PbTiTeO6 (P-31c)
functional: HSE
calculated smallest direct gap: 2.65 eV
calculated band gap in the presence of spin-orbit coupling: 2.61 eV
calculated smallest direct gap including spin–orbit coupling (SOC): 2.61 eV